Calculated properties

unpassivated, adsorbate-free Ge(001) surface, 2×1, neutral Se atom on Ge's site, 1.28 nm² simulation cell | HSE06-D3(BJ)//r2SCAN+rVV10 (remark: r2SCAN+rVV10 missed its lab check; includes a rearrangement of the surface; may include the trapping of the dopant's carrier; the dopant has lost some of that site's bonds) | segregation energy from the ninth to the fourth atomic layer (under a dimer row), negative if favourable -1.20 eV